When iridium(111) on a β-NaFeO2-structured magnesium silicon nitride (010) substrate is calculated with r²SCAN+rVV10 with HSE06 band edges, the electron Schottky barrier is 3.16 eV.
We ran r²SCAN with HSE06 band edges on the zirconium dodecaboride–cadmium selenide (0001) interface (remark: this method failed its lab check) and found that its electron Schottky barrier is -0.34 eV and its hole Schottky barrier is 1.75 eV.
When the ScCu–AlGaAs2(001) interface is calculated with r²SCAN with HSE06 band edges (remark: this method failed its lab check), the electron Schottky barrier is 0.51 eV and the hole Schottky barrier is 1.23 eV.
When ML zirconium trisulfide on a ruthenium(0001) electrode is calculated with r²SCAN+rVV10 with HSE06 band edges (remark: the sheet didn't stay whole; this method failed a lab check: a barrier's change between two contacts, against spectra), the electron Schottky barrier is 0.302 eV and the hole Schottky barrier is 1.722 eV.
We ran r²SCAN with HSE06 band edges on the titanium monoantimonide–gallium nitride (000-1) interface (remark: this method failed its lab check) and found that its electron Schottky barrier is 0.17 eV and its hole Schottky barrier is 2.98 eV.
We ran r²SCAN+rVV10 with HSE06 band edges on Mo(110) on ZnO(10−10) (wurtzite structure) and found that its electron Schottky barrier is -0.12 eV.
We ran r²SCAN with HSE06 band edges on the gadolinium disilicide–silicon(001) interface, with segregated Ge (remark: this method failed its lab check; 4f levels left out) and found that its electron Schottky barrier is 0.44 eV and its hole Schottky barrier is 0.67 eV.
When P213 PdGa(100) on Cmc21 K2S3(100) is calculated with r²SCAN+rVV10 with HSE06 band edges (remark: this method failed a lab check: a barrier's change between two metals on one substrate), the electron Schottky barrier is 1.12 eV and the hole Schottky barrier is 1.24 eV.
When a cubic TiRu(110)/cubic germanium(100) Schottky contact is calculated with r²SCAN+rVV10 with HSE06 band edges (remark: this method failed a lab check: a barrier's change between two metals on one substrate), the electron Schottky barrier is 0.61 eV and the hole Schottky barrier is 0.06 eV.
We ran r²SCAN+rVV10 with HSE06 band edges on Ru(0001) on Pb-ended PbTiO3(100) (tetragonal perovskite structure) and found that its electron Schottky barrier is 1.04 eV.
When a cubic lanthanum tristannide (100)/monoclinic Y2MoO6(100) Schottky contact is calculated with r²SCAN+rVV10 with HSE06 band edges (remark: this method failed a lab check: a barrier's change between two metals on one substrate), the electron Schottky barrier is 0.35 eV and the hole Schottky barrier is 2.98 eV.
We ran r²SCAN+rVV10 with HSE06 band edges on an orthorhombic Ag3Sn(001)/tetragonal nickel fluoride (100) Schottky contact (remark: this method failed a lab check: a barrier's change between two metals on one substrate) and found that its electron Schottky barrier is 1.76 eV and its hole Schottky barrier is 4.23 eV.